| Crystal | Space group | Case | Functional | Remark | Result |
|---|---|---|---|---|---|
| α-quartz SiO2 | P3221 | Os on Si's site, net spin 2 μB at charge 0 and 3 μB at charge -1, in a metastable form at charge 0 | HSE06 | a lower electronic state was found; the carrier changes its orbital on the way; from an extrapolated curve; such barriers missed their lab check, and real ones can be far lower | classical barrier for hole capture at charge state -1 (configuration-coordinate diagram) 1.84 eV |
| cubic indium sesquioxide | - | S_O defect, net spin 0 μB at charge +4 and 1 μB at charge +3, in a metastable form at charge +4 | HISS | the same atoms are lower as another defect; a lower electronic state was found; one charge is never the lowest (negative U); one vibration describes it poorly; the host also self-traps holes; such barriers missed their lab check, and real ones can be far lower | classical barrier for hole capture at charge state +3 (configuration-coordinate diagram) 0.56 eV |
| zinc-blende SiGe | - | C_i defect, an ordered alloy, net spin 0 μB at charge 0 and 1 μB at charge -1 | HSE06 | from an extrapolated curve; such barriers missed their lab check, and real ones can be far lower | classical barrier for hole capture at charge state -1 (configuration-coordinate diagram) 0.91 eV |
| monoclinic hafnium dioxide | P21/c, #14 | F_O–H_i center, on the O site with 3 Hf neighbours at a mean 2.08 Å, net spin 1 μB at charge -1 and 0 μB at charge -2, in a metastable form at charge -2 | r2SCAN | one charge is never the lowest (negative U); one charge would lose its carrier to a band; such barriers missed their lab check, and real ones can be far lower | classical electron capture barrier at charge -1 from the configuration coordinate diagram 0.32 eV |
| beta-trisilicon tetranitride | - | Se_N defect, on the N site with 3 Si neighbours at a mean 1.73 Å, net spin 1 μB at charge 0 and 0 μB at charge -1 | HISS | one charge is never the lowest (negative U); such barriers missed their lab check, and real ones can be far lower | classical electron capture barrier at charge 0 from the configuration coordinate diagram 0.14 eV; Marcus barrier for electron capture in charge state 0 0.15 eV; E_b (Marcus), hole capture, q = -1 1.45 eV |
| α-aluminium oxide | R-3c, #167 | Fe_Al defect, net spin 4 μB at charge +1 and 5 μB at charge 0, in a metastable form at charge +1 | r2SCAN | the carrier changes its orbital on the way; from an extrapolated curve; such barriers missed their lab check, and real ones can be far lower | classical barrier for hole capture at charge state 0 (configuration-coordinate diagram) 0.00 eV |
| β-gallia | C2/m, #12 | C_O defect, on the O site with 3 Ga neighbours at a mean 1.87 Å, net spin 0 μB at charge +2 and 1 μB at charge +1, in a metastable form at charge +2 | r2SCAN | one charge is never the lowest (negative U); a lower electronic state was found; such barriers missed their lab check, and real ones can be far lower | classical electron capture barrier at charge +2 from the configuration coordinate diagram 0.17 eV; Marcus barrier for electron capture in charge state +2 0.28 eV |
| wurtzite GaN | P63mc | vacancy of N next to interstitial H, net spin 0 μB at charge +2 and 1 μB at charge +1 | r2SCAN | one charge is never the lowest (negative U); one vibration describes it poorly; such barriers missed their lab check, and real ones can be far lower | classical barrier for hole capture at charge state +1 (configuration-coordinate diagram) 0.19 eV |
| zinc-blende gallium monoarsenide | - | Ti_Ga defect, net spin 0 μB at charge +1 and 1 μB at charge 0 | r2SCAN | such barriers missed their lab check, and real ones can be far lower | classical electron capture barrier at charge +1 from the configuration coordinate diagram 0.61 eV; Marcus barrier for electron capture in charge state +1 0.58 eV; classical barrier for hole capture at charge state 0 (configuration-coordinate diagram) 0.20 eV; E_b (Marcus), hole capture, q = 0 0.19 eV |
| InGaZnO4 | P2/m | vacancy of Zn next to interstitial H, with its cations ordered, net spin 1 μB at charge 0 and 0 μB at charge -1 | r2SCAN | one charge is never the lowest (negative U); such barriers missed their lab check, and real ones can be far lower | classical electron capture barrier at charge 0 from the configuration coordinate diagram 0.70 eV |
| diamond cubic Si | Fd-3m | Mo on Si's site, net spin 2 μB at charge 0 and 1 μB at charge -1 | HISS | one charge would lose its carrier to a band; such barriers missed their lab check, and real ones can be far lower | classical electron capture barrier at charge 0 from the configuration coordinate diagram 0.03 eV; Marcus barrier for electron capture in charge state 0 0.03 eV |
| zincite (zinc monoxide) | - | V_O defect, net spin 0 μB at charge +2 and 1 μB at charge +1 | r2SCAN | one charge is never the lowest (negative U); from an extrapolated curve; such barriers missed their lab check, and real ones can be far lower | classical electron capture barrier at charge +2 from the configuration coordinate diagram 0.11 eV; Marcus barrier for electron capture in charge state +2 0.12 eV; E_b (Marcus), hole capture, q = +1 0.00 eV |
| monoclinic zirconium oxide | - | Ru_Zr defect, net spin 3 μB at charge +1 and 2 μB at charge 0 | HISS | the host also self-traps holes; such barriers missed their lab check, and real ones can be far lower | classical barrier for hole capture at charge state 0 (configuration-coordinate diagram) 0.51 eV; E_b (Marcus), hole capture, q = 0 0.40 eV |
| 4H-carborundum | P63mc, #186 | Pt_Si defect, on the hexagonal site of Si, net spin 1 μB at charge +1 and 2 μB at charge 0 | HISS | the spin is unsure; from an extrapolated curve; such barriers missed their lab check, and real ones can be far lower | classical barrier for hole capture at charge state 0 (configuration-coordinate diagram) 0.90 eV |
| HfZrO4 | Pc | Mg on Hf's site, net spin 0 μB at charge 0 and 1 μB at charge -1 | r2SCAN | the same atoms are lower as another defect; one charge is never the lowest (negative U); one vibration describes it poorly; the host also self-traps holes; such barriers missed their lab check, and real ones can be far lower | classical barrier for hole capture at charge state -1 (configuration-coordinate diagram) 0.55 eV |
| hexagonal La2O3 | P-3m1 | vacancy of O, on the O site with 4 La neighbours at a mean 2.39 Å, net spin 0 μB at charge +2 and 1 μB at charge +1, in a metastable form at charge +1 | HSE06 | from an extrapolated curve; such barriers missed their lab check, and real ones can be far lower | classical electron capture barrier at charge +2 from the configuration coordinate diagram 0.02 eV |